{"compound": "OH-terminated monoclinic HfO2(-111) (2.3 terminal and 2.3 bridging OH nm⁻²)", "system": "reaction O-H* + HfCp(NMe2)3 → O-Hf(NMe2)3* + CpH (HfCp(NMe2)3 = (cyclopentadienyl)tris(dimethylamido)hafnium), 1.31 nm² cell, gas at 10 Pa", "method": "transition-state theory on optB88-vdW//r²SCAN+rVV10", "remark": "r2SCAN+rVV10 missed its lab check on sticking probabilities; a lower path may exist; with estimated vibrations", "log10 of the net turnover frequency in s⁻¹ at 150 °C, neglecting competing reactions": 0.8, "log10 of the net turnover frequency in s⁻¹ at 250 °C, neglecting competing reactions": -0.2, "log10 of the net turnover frequency in s⁻¹ at 350 °C, neglecting competing reactions": -0.8, "log10 of the net turnover frequency in s⁻¹ at 450 °C, neglecting competing reactions": -1.3}
{"compound": "Si(110) at 1 ML H coverage (one H on every top-layer Si)", "system": "reaction RuCp2 → Ru(C5H5)* + C5H5* (opening one of the surface's Si-Si bonds; RuCp2 = bis(cyclopentadienyl)ruthenium), 1.25 nm² cell, gas at 10 Pa", "method": "transition-state theory on optB88-vdW//r²SCAN+rVV10", "remark": "r2SCAN+rVV10 missed its lab check on sticking probabilities; from a constrained structure, not a true saddle; the product isn't quite the equation's; with estimated vibrations", "log10 of the net turnover frequency in s⁻¹ at 150 °C, neglecting competing reactions": -30.7, "log10 of the net turnover frequency in s⁻¹ at 250 °C, neglecting competing reactions": -24.6, "log10 of the net turnover frequency in s⁻¹ at 350 °C, neglecting competing reactions": -20.5, "log10 of the net turnover frequency in s⁻¹ at 450 °C, neglecting competing reactions": -17.5}
{"compound": "clean W(110)", "system": "reaction Al(iBu)3 → Al(iBu)2* + iBu* (Al(iBu)3 = triisobutylaluminium) at a full inhibitor layer of aniline (bound by aniline → C6H6N* + ½ H2; 2.7 per nm²), 1.48 nm² cell, gas at 10 Pa", "method": "transition-state theory on rev-vdW-DF2//r²SCAN+rVV10", "remark": "not checked against measurements; an unconfirmed saddle; the product can fall back, so it assumes a further step that takes 1 s; with estimated vibrations", "log10 of the net turnover frequency in s⁻¹ at 150 °C, neglecting competing reactions": -31.7, "log10 of the net turnover frequency in s⁻¹ at 250 °C, neglecting competing reactions": -28.8, "log10 of the net turnover frequency in s⁻¹ at 350 °C, neglecting competing reactions": -26.8}
{"compound": "amorphous SiO2 with 4.1 OH per nm²", "system": "reaction O-[C5H10F3Si]* + MoO2Cl2 → O-MoOCl2(O[C5H10F3Si])* at a full inhibitor layer of (dimethylamino)dimethyl(3,3,3-trifluoropropyl)silane (bound by SiMe2(C2H4CF3)(NMe2) + H* → SiC5H10F3* + C2H7N; 2.1 per nm²), 1.45 nm² cell, gas at 10 Pa", "method": "transition-state theory on rev-vdW-DF2//r²SCAN+rVV10", "remark": "not checked against measurements; an unconfirmed saddle; one patch of a glass that a learned potential made; the product can fall back, so it assumes a further step that takes 1 s; the slab has a lower form; with estimated vibrations", "log10 of the net turnover frequency in s⁻¹ at 250 °C, neglecting competing reactions": -16.3, "log10 of the net turnover frequency in s⁻¹ at 400 °C, neglecting competing reactions": -13.5, "log10 of the net turnover frequency in s⁻¹ at 550 °C, neglecting competing reactions": -13.5}
{"compound": "clean Cu(111)", "system": "reaction RuO4 → RuO3* + O* at a full inhibitor layer of 1-octanethiol (bound by OctSH → C8H17S* + ½ H2; 6.1 per nm²), 1.48 nm² cell, gas at 10 Pa", "method": "transition-state theory on r²SCAN+rVV10", "remark": "not checked against measurements; from a constrained structure, not a true saddle; the top may be a constrained point on the way into the layer; with estimated vibrations", "log10 of the net turnover frequency in s⁻¹ at 150 °C, neglecting competing reactions": -15.8, "log10 of the net turnover frequency in s⁻¹ at 250 °C, neglecting competing reactions": -12.6, "log10 of the net turnover frequency in s⁻¹ at 350 °C, neglecting competing reactions": -10.5}
{"compound": "amorphous MoO3 with 4.1 OH per nm² (a model of molybdenum's native oxide)", "system": "reaction C2H3O2* + H2 → AcOH + H* at a full inhibitor layer of acetic acid (bound by AcOH + OH* → C2H3O2* + H2O; 4.1 per nm²), 1.46 nm² cell, gas at 10 Pa", "method": "transition-state theory on rev-vdW-DF2//r²SCAN+rVV10", "remark": "r2SCAN+rVV10 missed its lab check on layers' densities and losses; an upper limit; from a constrained structure, not a true saddle; one patch of a glass that a learned potential made; the loss may only thin the layer; the reference surface relaxed to a lower form; with estimated vibrations", "log10 of the net turnover frequency in s⁻¹ at 150 °C, neglecting competing reactions": -13.7, "log10 of the net turnover frequency in s⁻¹ at 250 °C, neglecting competing reactions": -10.3, "log10 of the net turnover frequency in s⁻¹ at 350 °C, neglecting competing reactions": -8.0, "log10 of the net turnover frequency in s⁻¹ at 450 °C, neglecting competing reactions": -6.3}
{"compound": "Si0.5Ge0.5(100)(2×1) at 1 ML Cl coverage (one Cl on each dimer atom)", "system": "reaction PH2(tBu) → PH(tBu)* + H* (PH2(tBu) = (tert-butyl)phosphine), 1.22 nm² cell, gas at 10 Pa", "method": "transition-state theory on HSE06-D3(BJ)//r²SCAN+rVV10", "remark": "r2SCAN+rVV10 missed its lab check on sticking probabilities; a lower, reacted state exists; one random arrangement of the alloy; the product can fall back, so it assumes a further step that takes 1 s; with estimated vibrations", "log10 of the net turnover frequency in s⁻¹ at 150 °C, neglecting competing reactions": -15.5, "log10 of the net turnover frequency in s⁻¹ at 250 °C, neglecting competing reactions": -15.0, "log10 of the net turnover frequency in s⁻¹ at 350 °C, neglecting competing reactions": -14.7, "log10 of the net turnover frequency in s⁻¹ at 450 °C, neglecting competing reactions": -14.5}
{"compound": "bare TiN(100)", "system": "reaction [C7H6O]* + Mo(CO)6 → [C7H6O]Mo(CO)5* + CO at a full inhibitor layer of benzaldehyde (bound by benzaldehyde → benzaldehyde*; 2.2 per nm²), 1.78 nm² cell, gas at 10 Pa", "method": "transition-state theory on optB88-vdW//r²SCAN+rVV10", "remark": "not checked against measurements; a higher saddle may lie on the way; its electronic state is in doubt; no saddle was found; other bonds change too; the products lie above the transition state; with estimated vibrations", "log10 of the net turnover frequency in s⁻¹ at 150 °C, neglecting competing reactions": -2.5, "log10 of the net turnover frequency in s⁻¹ at 250 °C, neglecting competing reactions": -2.3, "log10 of the net turnover frequency in s⁻¹ at 350 °C, neglecting competing reactions": -2.1}
{"compound": "β-Si3N4(0001) with 6.0 OH and 6.0 NH per nm², carrying the product of O-H* + RuCp2 → O-Ru(C5H5)* + CpH", "system": "reaction Ru(C5H5)* + H2 → RuH(C5H5)* + H* (with that H on an atom that held the fragment), 1.50 nm² cell, gas at 10 Pa", "method": "transition-state theory on optB88-vdW//r²SCAN+rVV10", "remark": "not checked against measurements; a higher saddle may lie on the way; an unconfirmed saddle; from a constrained structure, not a true saddle; the product can fall back, so it assumes a further step that takes 1 s; the slab has a lower form", "log10 of the net turnover frequency in s⁻¹ at 150 °C, neglecting competing reactions": -12.7, "log10 of the net turnover frequency in s⁻¹ at 250 °C, neglecting competing reactions": -12.4, "log10 of the net turnover frequency in s⁻¹ at 350 °C, neglecting competing reactions": -12.2, "log10 of the net turnover frequency in s⁻¹ at 450 °C, neglecting competing reactions": -12.1}
{"compound": "Co native oxide surface model: wurtzite CoO(0001), 5.7 OH/nm², all bridging", "system": "reaction MoCl5 → MoCl4* + Cl* at a full inhibitor layer of butanethiol (bound by BuSH + OH* → C4H9S* + H2O; 5.7 per nm²), 1.40 nm² cell, gas at 10 Pa", "method": "transition-state theory on rev-vdW-DF2//r²SCAN+rVV10", "remark": "not checked against measurements; a higher saddle may lie on the way; a surface atom is drawn up, over an unknown barrier; from a constrained structure, not a true saddle; its electronic state is in doubt; other bonds change too; the inhibitors move aside, over an unknown barrier; the product can fall back, so it assumes a further step that takes 1 s; the top is only an upper limit; the top may be a constrained point on the way into the layer; this method nearly closes the oxide's gap; with estimated vibrations", "log10 of the net turnover frequency in s⁻¹ at 250 °C, neglecting competing reactions": -15.6, "log10 of the net turnover frequency in s⁻¹ at 550 °C, neglecting competing reactions": -11.3}
{"compound": "hydroxylated monoclinic ZrO2(-111), with 4.5 bridging OH per nm², carrying the product of O-H* + Ru(cymene)(chd) → O-Ru(cymene)(chd·H)*", "system": "reaction Ru(cymene)(chd·H)* + H2 → RuH(cymene)(chd·H)* + H* (with that H on an atom that held the fragment), 1.33 nm² cell, gas at 10 Pa", "method": "transition-state theory on ωB97M-V//r²SCAN+rVV10", "remark": "not checked against measurements; a lower path may exist; the product can fall back, so it assumes a further step that takes 1 s; with estimated vibrations", "log10 of the net turnover frequency in s⁻¹ at 150 °C, neglecting competing reactions": -9.4, "log10 of the net turnover frequency in s⁻¹ at 250 °C, neglecting competing reactions": -9.6, "log10 of the net turnover frequency in s⁻¹ at 350 °C, neglecting competing reactions": -9.8, "log10 of the net turnover frequency in s⁻¹ at 450 °C, neglecting competing reactions": -9.9}
{"compound": "bare Ru(0001)", "system": "reaction Rh(acac)3 → Rh(acac)2* + acac* (Rh(acac)3 = tris(acetylacetonato)rhodium), 1.57 nm² cell, gas at 10 Pa", "method": "transition-state theory on r²SCAN+rVV10", "remark": "this method missed its lab check on sticking probabilities; crowded by its periodic images; from a constrained structure, not a true saddle; the adsorbed molecule has a nearly broken bond; the product can fall back, so it assumes a further step that takes 1 s; with estimated vibrations", "log10 of the net turnover frequency in s⁻¹ at 150 °C, neglecting competing reactions": 0.0, "log10 of the net turnover frequency in s⁻¹ at 250 °C, neglecting competing reactions": 0.4, "log10 of the net turnover frequency in s⁻¹ at 350 °C, neglecting competing reactions": 0.5, "log10 of the net turnover frequency in s⁻¹ at 450 °C, neglecting competing reactions": 0.5}
{"compound": "amorphous WO3 with 4.1 OH/nm² (model of the native oxide on W)", "system": "reaction C6H11O* + H2O → C6H12O + OH* at a full inhibitor layer of 3-hexyne (bound by hexyne + H* → C6H11*; 2.7 per nm²), 1.46 nm² cell, gas at 10 Pa", "method": "transition-state theory on rev-vdW-DF2//r²SCAN+rVV10", "remark": "r2SCAN+rVV10 missed its lab check on layers' densities and losses; one patch of a glass that a learned potential made; the loss may only thin the layer", "log10 of the net turnover frequency in s⁻¹ at 150 °C, neglecting competing reactions": -13.2, "log10 of the net turnover frequency in s⁻¹ at 250 °C, neglecting competing reactions": -10.6, "log10 of the net turnover frequency in s⁻¹ at 350 °C, neglecting competing reactions": -8.9, "log10 of the net turnover frequency in s⁻¹ at 450 °C, neglecting competing reactions": -7.6}
{"compound": "hydroxyl-covered wurtzite ZnO(0001) (bridging OH coverage 5.6 nm⁻²)", "system": "reaction O-H* + HfCl4 → O-HfCl3* + HCl at a full inhibitor layer of (dimethylamino)trimethylsilane (bound by SiMe3(NMe2) + H* → SiC3H9* + C2H7N; 2.8 per nm²), less one molecule per cell,, 1.44 nm² cell, gas at 10 Pa", "method": "transition-state theory on ωB97M-V//r²SCAN+rVV10", "remark": "not checked against measurements; from a constrained structure, not a true saddle; the polar slab has an unscreened field; the products lie above the transition state; with estimated vibrations", "log10 of the net turnover frequency in s⁻¹ at 150 °C, neglecting competing reactions": -1.5, "log10 of the net turnover frequency in s⁻¹ at 250 °C, neglecting competing reactions": 1.8, "log10 of the net turnover frequency in s⁻¹ at 350 °C, neglecting competing reactions": 3.7}
{"compound": "bare amorphous Al2O3", "system": "reaction Ru(tmm)(CO)3 → RuC7H6O3* (in which its C bonds to the surface's O; Ru(tmm)(CO)3 = tricarbonyl(trimethylenemethane)ruthenium), 1.11 nm² cell, gas at 10 Pa", "method": "transition-state theory on rev-vdW-DF2//r²SCAN+rVV10", "remark": "this method missed its lab check on sticking probabilities; one patch of a glass that a learned potential made; the adsorbed molecule has a nearly broken bond; the product can fall back, so it assumes a further step that takes 1 s; with estimated vibrations", "log10 of the net turnover frequency in s⁻¹ at 150 °C, neglecting competing reactions": -3.8, "log10 of the net turnover frequency in s⁻¹ at 250 °C, neglecting competing reactions": -5.9, "log10 of the net turnover frequency in s⁻¹ at 350 °C, neglecting competing reactions": -7.3, "log10 of the net turnover frequency in s⁻¹ at 450 °C, neglecting competing reactions": -8.3}
{"compound": "bare Mo(110)", "system": "reaction [C6H13S]* + MoCl5 → Cl* + [C6H13S]MoCl4* at a full inhibitor layer of hexanethiol (bound by HexSH → C6H13S* + ½ H2; 5.9 per nm²), less one molecule per cell,, 1.54 nm² cell, gas at 10 Pa", "method": "transition-state theory on r²SCAN+rVV10", "remark": "not checked against measurements; from a constrained structure, not a true saddle; the adsorbed precursor is ionized, so this holds only at about one per cell; the reference layer relaxed to a lower form; the separated products may be too high; the top may be a constrained point on the way into the layer; with estimated vibrations", "log10 of the net turnover frequency in s⁻¹ at 250 °C, neglecting competing reactions": 3.0, "log10 of the net turnover frequency in s⁻¹ at 400 °C, neglecting competing reactions": 4.0, "log10 of the net turnover frequency in s⁻¹ at 550 °C, neglecting competing reactions": 3.5}
{"compound": "clean Co(0001)", "system": "reaction CoCp(CO)2 → Co(C5H5)(CO)* + CO* (CoCp(CO)2 = dicarbonyl(cyclopentadienyl)cobalt) at a full inhibitor layer of aniline (bound by aniline → C6H6N* + ½ H2; 2.0 per nm²), 1.47 nm² cell, gas at 10 Pa", "method": "transition-state theory on r²SCAN+rVV10", "remark": "not checked against measurements; from a constrained structure, not a true saddle; the inhibitors move aside, over an unknown barrier; the top may be a constrained point on the way into the layer; with estimated vibrations", "log10 of the net turnover frequency in s⁻¹ at 150 °C, neglecting competing reactions": 2.8, "log10 of the net turnover frequency in s⁻¹ at 250 °C, neglecting competing reactions": 2.1, "log10 of the net turnover frequency in s⁻¹ at 350 °C, neglecting competing reactions": 1.6}
{"compound": "native-oxide model for ruthenium consisting of a disordered RuO2 layer on Ru(0001) with 3.8 OH per square nanometre", "system": "reaction [C6H6N]* + MoCl5 → Cl* + [C6H6N]MoCl4 at a full inhibitor layer of aniline (bound by aniline + OH* → C6H6N* + H2O; 3.8 per nm²), 1.57 nm² cell, gas at 10 Pa", "method": "transition-state theory on r²SCAN+rVV10", "remark": "not checked against measurements; a structure isn't fully relaxed; from a constrained structure, not a true saddle; its electronic state is in doubt; one patch of a glass that a learned potential made; the adsorbed precursor is ionized, so this holds only at about one per cell; with estimated vibrations", "log10 of the net turnover frequency in s⁻¹ at 250 °C, neglecting competing reactions": -2.8, "log10 of the net turnover frequency in s⁻¹ at 400 °C, neglecting competing reactions": -2.7, "log10 of the net turnover frequency in s⁻¹ at 550 °C, neglecting competing reactions": -2.5}